Calculated properties

At the LDA level, an isolated sheet of trigonal Pb₂GeBr₆ [P3̄1m, trigonal] (2-layer) shows a CBM effective mass of 0.30 mₑ.
At the PBEsol level, rhombohedral Rb₃K₂CuAsP [R3m, rhombohedral] shows a CBM effective mass of 0.21 mₑ.
At the HISS level, triclinic NiV₂F₁₂ [P1̄, triclinic] (remark: doubtful) shows a CBM effective mass of 7.65 mₑ.
According to r2SCAN, monoclinic Cu₂AgAuGa₄O₈ [C2/m, monoclinic] has a CBM effective mass of 0.55 mₑ.
According to PBEsol, trigonal TlMnSbI₆ [P312, trigonal] (remark: doubtful: two programs disagree under PBEsol) has a CBM effective mass of 0.98 mₑ.
At the rev-vdW-DF2 level, rhombohedral H₆SeSBr₂ [R3m, rhombohedral] (remark: doubtful: it relaxed to a cell whose proportions differ from the given one's by over 8%) shows a CBM effective mass of 0.54 mₑ.
At the rev-vdW-DF2 level, monoclinic Ge₂BiSb₃Te₈ [Pm, monoclinic] (remark: doubtful: the gap is so narrow that the bands may be inverted) shows a CBM effective mass of 0.09 mₑ.
According to r2SCAN, an isolated sheet of orthorhombic Sn₂ZnO₃ [Pmn2₁, orthorhombic] (1-layer) has a CBM effective mass of 0.57 mₑ.
According to r2SCAN, rhombohedral Ag₃Bi₃ZrS₈ [R3̄m, rhombohedral] (remark: doubtful) has a CBM effective mass of 0.27 mₑ.
At the r2SCAN level, tetragonal BeIn₂SiN₄ [I4̄2m, tetragonal] shows a CBM effective mass of 0.22 mₑ.
At the SOGGA level, monoclinic In₄Ga₂Te₃Se₃ [Cm, monoclinic] shows a CBM effective mass of 0.11 mₑ.
According to rSCAN, tetragonal CsKNa₂Se₂ [P4mm, tetragonal] has a CBM effective mass of 0.27 mₑ.
At the MS2 level, an isolated sheet of trigonal SbTeCl [P3m1, trigonal] (2-layer) shows a CBM effective mass of 0.17 mₑ.
According to PBEsol, orthorhombic LiScTe₂ [Pnnm, orthorhombic] has a CBM effective mass of 0.31 mₑ.
At the PBEsol level, monoclinic K₂AlGaSe₄ [C2, monoclinic] shows a CBM effective mass of 0.26 mₑ.
According to TASK, orthorhombic TaO₂I [Cmcm, orthorhombic] has a CBM effective mass of 0.51 mₑ.
According to r2SCAN, orthorhombic KTlCdSiS₄ [I222, orthorhombic] (remark: doubtful) has a CBM effective mass of 0.83 mₑ.
According to HSE06, tetragonal NaLiInGaS₄ [I4̄, tetragonal] has a CBM effective mass of 0.32 mₑ.
According to rVV10, a sheet of ZrTeSe4 [C2/m] (2 layers) has a CBM effective mass of 0.15 mₑ.
At the rev-vdW-DF2 level, orthorhombic CrAlSe₃ [Cmc2₁, orthorhombic] shows a CBM effective mass of 0.74 mₑ.
At the PBEsol level, rhombohedral ScAsO₃ [R3m, rhombohedral] shows a CBM effective mass of 1.07 mₑ.
According to rev-vdW-DF2, triclinic Ge₆TeSe₂S₃ [P1, triclinic] (remark: doubtful) has a CBM effective mass of 0.31 mₑ.
According to LDA, trigonal NaRhS₂ [P3̄m1, trigonal] has a CBM effective mass of 0.35 mₑ.
According to r2SCAN+D4, an isolated sheet of monoclinic ordered InTe₀.₅Se₀.₅ [Cm, monoclinic] (4-layer) has a CBM effective mass of 0.27 mₑ.
According to HSE03, monoclinic AgCrP₂S₆ [P2/c, monoclinic] (remark: not the ground state) has a CBM effective mass of 1.34 mₑ.
According to PBEsol, triclinic Lu₄Sc₂IrO₁₂ [P1, triclinic] (remark: doubtful: the gap is so narrow that the bands may be inverted) has a CBM effective mass of 1.42 mₑ.
According to r2SCAN+D3(BJ), Na2LiPSe4 [I-4] has a CBM effective mass of 0.75 mₑ.
According to MS-PBEl, monoclinic AuPS₂ [Pm, monoclinic] (remark: doubtful) has a CBM effective mass of 0.51 mₑ.
According to r2SCAN+D3(BJ), an isolated sheet of kermesite (Sb₂OS₂) [P1̄, triclinic] (1-layer) has a CBM effective mass of 0.82 mₑ.
According to r2SCAN+D3(BJ), monoclinic Zr₂O₂TeS [Cm, monoclinic] (remark: doubtful: the gap is so narrow that the bands may be inverted) has a CBM effective mass of 0.96 mₑ.
According to PBEsol, orthorhombic Al₃N₂As [Cmc2₁, orthorhombic] has a CBM effective mass of 0.33 mₑ.
At the HSE06+D3(BJ) level, an isolated sheet of triclinic InSb₃S₂Te₄ [P1, triclinic] (1-layer) shows a CBM effective mass of 0.49 mₑ.